* hexagonal GaN, indium–silicon complex (InGa–SiGa), charge +1, C1 symmetry, local vibrational mode: the highest of 7, mainly a stretch of N-Si: r²SCAN harmonic wavenumber 809 1/cm, wavenumber ν̃ in the harmonic approximation (Si-30 replacing Si-28 on the defect's Si site) 804 1/cm, mode wavenumber in the harmonic approximation (one N 1.76 Å from the defect's Si labelled as ¹⁵N rather than ¹⁴N) 792 1/cm
* α-cristobalite SiO₂(101) with a single-silanol density of 4.9 nm⁻², band of the rock of CH3 bonded to N (mixed with the antisymmetric N-C stretch of CH3 bonded to N; the 3rd highest in wavenumber of 3 such; 6 modes per cell) at the reacting site after the step Ge-O-H* + Hf(NMe2)4 → Ge-O-Hf(NMe2)3* + HNMe2 (earlier: GeCl4 binds at O-H and loses Cl as HCl, then H2O replaces the grafted group's Cl with OH, releasing HCl (three times)), A_cell = 1.6 nm²: GGA-PBEsol (remark: such values missed their lab check in r2SCAN+rVV10; the product may have lower forms) harmonic freq. (intensity-weighted avg.) 1037 1/cm
* β-Si3N4(0001) with 6.0 NH2 and 6.0 NH per nm², band of the antisymmetric Si-N stretch of N bonded to Hf and two Si (one mode per cell) at the reacting site after the step N-HfCl(NH2)2* + NH3 → N-Hf(NH2)3* + HCl (earlier: HfCl4 binds at N-H and loses Cl as HCl, then NH3 replaces the grafted group's Cl with NH2, releasing HCl (twice)), 1.5 nm² cell: rev-vdW-DF2 (remark: such values missed their lab check in r2SCAN+rVV10; the product may have lower forms) harmonic wavenumber 1022 1/cm
* 3C-SiC [F-43m], C on Si's site next to interstitial H, 3C polytype, charge 0, C3v symmetry, local vibrational mode: the highest of 5, mainly a stretch of C-H: RPBE at r2SCAN's lattice (remark: rough, as the stretch pulls hard on its neighbours) harmonic wavenumber 2813 1/cm
* bare monoclinic ZrO2(-111), band of the Mo-Cl stretch of Cl bonded to Mo (one mode per cell) at the reacting site after the step MoO2Cl2 → MoO2Cl* + Cl*, 1.3 nm² cell: rev-vdW-DF2 (remark: such values missed their lab check in r2SCAN+rVV10; the product may have lower forms) harmonic wavenumber 399 1/cm
* C [Fd-3m], Sn on C's site next to interstitial C, charge -1, Cs symmetry, local vibrational mode: the 2nd highest of 5 found about its light atoms: r²SCAN (remark: the defect has a further local mode, which wasn't calculated) harmonic wavenumber 1644 1/cm, ω_harm (¹²C → ¹³C at the defect's C) 1610 1/cm
* amorphous InGaZnO₄ with a surface OH density of 6.9 nm⁻², band of the Ga-O stretch of O bonded to Ga and Si (mixed with the Si-O stretch of O bonded to Ga and Si; one mode per cell) at the reacting site before the step O-SiH3* + H2O → O-SiH2(OH)* + H2 (earlier: SiH3(NiPr2) binds at O-H and loses NiPr2 as HNiPr2), A_cell = 1.2 nm²: rev-vdW-DF2 (remark: such values missed their lab check in r2SCAN+rVV10; one small patch, and a learned potential made the glass) harmonic wavenumber 503 1/cm
* AlN(10-10), with one NH2 on each top Al and one H on each top N, band of the scissor of NH2 bonded to Al (the lower in wavenumber of 2 such; 2 modes per cell) at the reacting site after the step N-H* + N-Hf(NH2)3* → (N)2Hf(NH2)2* + NH3 (earlier: HfCl4 binds at N-H and loses Cl as HCl, then NH3 replaces the grafted group's Cl with NH2, releasing HCl (three times)), 0.9 nm² cell: GGA-PBEsol (remark: the product may have lower forms) harmonic freq. (intensity-weighted avg.) 1429 1/cm
* pristine Mo(110), band of the antisymmetric deformation of CH3 bonded to Al (2 modes per cell) at the reacting site after the step AlMe2(OiPr) → AlMe(OiPr)* + Me*, A_cell = 1.1 nm²: GGA-PBEsol (remark: such values missed their lab check in r2SCAN+rVV10; the product may have lower forms) harmonic freq. (intensity-weighted avg.) 1365 1/cm
* cubic GaP, magnesium–oxygen complex (MgGa–OP), charge -2, Cs symmetry, local vibrational mode: the 4th highest of 4, in a phonon gap: r²SCAN (remark: its lab check passed, but had no case like this) harmonic wavenumber 286 1/cm, harmonic wavenumber after ¹⁶O → ¹⁸O isotopic substitution of the defect's oxygen 285 1/cm, harmonic vibrational wavenumber after ²⁴Mg → ²⁶Mg substitution of the defect Mg atom 284 1/cm
* pristine Al(111), band of the skeletal bend at CH bonded to two C (mixed with the skeletal bend at CH bonded to Al and two C; the lower in wavenumber of 2 such; one mode per cell) at the reacting site after the step RuCp2 → Ru(C5H5)* + C5H5*, A_cell = 1.1 nm²: r2SCAN+rVV10 (remark: such values missed their lab check in r2SCAN+rVV10; the product may have lower forms) harmonic wavenumber 591 1/cm, ω_harm (D in place of H) 530 1/cm
* pristine Ru(0001), band of the symmetric C-H stretch of CH3 bonded to N (mixed with the symmetric C-H stretch of CH2 bonded to N and Ru; one mode per cell) at the reacting site after the step NMe2* → MeN=CH2* + H* (earlier: NMe2 is adsorbed alone), A_cell = 1.0 nm²: GGA-PBEsol (remark: such values missed their lab check in r2SCAN+rVV10; the product may have lower forms) harmonic wavenumber 2835 1/cm
* H-terminated Si(100)-(2×1) (one H per dimer atom), band of the rock of CH3 bonded to C (mixed with the rock of CH2 bonded to two C; rock of CH2 bonded to C and Si; one mode per cell) at the reacting site after the step Si-H* + Si(nPr)Cl3 → Si-Si(nPr)Cl2* + HCl, A_cell = 1.2 nm²: r2SCAN+rVV10 (remark: the product may have lower forms) harmonic wavenumber 802 1/cm, ω_harm (D in place of H) 617 1/cm
* hydroxylated hexagonal La₂O₃(0001) surface with 10.0 OH/nm², band of the O-H stretch of weakly hydrogen-bonded OH bonded to Hf and two La (one mode per cell) at the reacting site after the step O-H* + HfCl4 → O-HfCl3* + HCl, A_cell = 1.2 nm²: rev-vdW-DF2 (remark: such values missed their lab check in r2SCAN+rVV10; one of several forms of this termination; the product may have lower forms) harmonic wavenumber 3561 1/cm
* p(2×2)-O on Ir(111) at a quarter monolayer in fcc hollows, band of the bend of CH bonded to two C and Ru (mixed with the C-C stretch of CH bonded to two C and Ru; the 2nd highest in wavenumber of 7 such; one mode per cell) at the reacting site after the step RuCp2 → C10H9Ru* + H* (RuCp2 dissociates at a C-H bond of a ring), A_cell = 1.0 nm²: rev-vdW-DF2 (remark: such values missed their lab check in r2SCAN+rVV10; the product may have lower forms) harmonic wavenumber 1273 1/cm
* zinc-blende BN, vacancy–hydrogen complex (V_B–Hᵢ), charge -1, C1 but nearly C3v symmetry, local vibrational mode: the highest of 2, mainly a stretch of N-H: HSE06 at r2SCAN's lattice harmonic wavenumber 3054 1/cm
* zinc-blende GaAs [F-43m], Ga on As's site next to interstitial H, charge -1, Cs symmetry, local vibrational mode: the 2nd highest of 3: r²SCAN (remark: the cell may be too small) harmonic wavenumber 934 1/cm, harmonic wavenumber for a supercell of 64 lattice sites with single-k-point sampling 960 1/cm, harmonic vibrational frequency of the deuterated defect (H → D) 675 1/cm
* zinc-blende InP [F-43m], oxygen–silicon complex (OP–SiIn), charge 0, Cs symmetry, local vibrational mode: the highest of 8, mainly a stretch of Si-O: RPBE at r2SCAN's lattice harmonic wavenumber for a supercell of 64 lattice sites with single-k-point sampling 827 1/cm
* pristine W(110), band of the bend of CH bonded to two C and two W (mixed with the bend of CH bonded to two C and W; the highest in wavenumber of 5 such; 2 modes per cell) at the reacting site after the step RuCp2 → Ru(C5H5)* + C5H5*, A_cell = 1.1 nm²: r2SCAN+rVV10 (remark: such values missed their lab check in r2SCAN+rVV10; the product may have lower forms) harmonic freq. (intensity-weighted avg.) 1300 1/cm, ω_harm (D in place of H) 1138 1/cm
* amorphous HfO₂ with a surface OH density of 6.7 nm⁻², band of the O-H stretch of OH bonded to two Hf (the higher in wavenumber of 2 such; one mode per cell) at the reacting site before the step O-H* + O-HfCl3* → (O)2HfCl2* + HCl (earlier: HfCl4 binds at O-H and loses Cl as HCl), A_cell = 1.2 nm²: GGA-PBEsol (remark: such values missed their lab check in r2SCAN+rVV10; one small patch, and a learned potential made the glass) harmonic wavenumber 3707 1/cm
* clean Si0.5Ge0.5(001)-2×1, band of the rock of SiH2 bonded to C and Si (mixed with the motion of the slab's own bonds; Si-Si stretch of SiH2 bonded to C and Si; one mode per cell) at the reacting site after the step SiH3CH3(g) → SiH2CH3* + H* (at the two atoms of one dimer (bare Si and bare Si)), 2.5 nm² cell: GGA-PBEsol (remark: the product may have lower forms) harmonic wavenumber 427 1/cm
* zinc-blende AlAs [F-43m], beryllium–hydrogen complex (Be_Al–Hᵢ), charge 0, C3v symmetry, local vibrational mode: the highest of 5, mainly a stretch of As-H: r²SCAN harmonic wavenumber 2113 1/cm, harmonic wavenumber for a supercell of 64 lattice sites with single-k-point sampling 2105 1/cm, harmonic vibrational frequency of the deuterated defect (H → D) 1503 1/cm
* sapphire (Al₂O₃), carbon–germanium complex (CAl–GeAl), charge 0, C3 symmetry, local vibrational mode: the only one: HSE06 at r2SCAN's lattice (remark: its lab check passed, but had no case like this) harmonic wavenumber 1009 1/cm
* pristine Cu(111), band of the skeletal bend at N bonded to two C and two Cu (mixed with the rock of CH3 bonded to N; the higher in wavenumber of 2 such; one mode per cell) at the reacting site after the step SiMe3(NMe2) → SiMe3* + NMe2*, A_cell = 0.9 nm²: r2SCAN+rVV10 (remark: such values missed their lab check in r2SCAN+rVV10; the product may have lower forms) harmonic wavenumber 494 1/cm, ω_harm (D in place of H) 420 1/cm